Ti3TaNb, slab model of the (110) surface, ~10 Å thick, indexed on the ordered crystal's axes
functional: PBEsol
a-axis length: 6.454 Å
cell length b: 8.401 Å
mean nearest-neighbor separation: 2.689 Å
thickness d from the bottommost to the topmost atom: 8.522 Å

trigonal CsRbLi2Mo2O8 (space group P3)
functional: LDA
remark: doubtful
m_e*: 6.22 mₑ

copper diselenide, slab model of the (10-10) surface, approximately 10 Å thick, with S on the outermost Se sites
functional: LDA
electronic density of states near the Fermi level (within about 0.2 eV): 0.508 states/eV per atom

trigonal cobalt(II) fluorosulfate (space group P-3), 2D sheet, 2 ML
functional: HSE06
total magnetic moment per atom: 0.27 μB per atom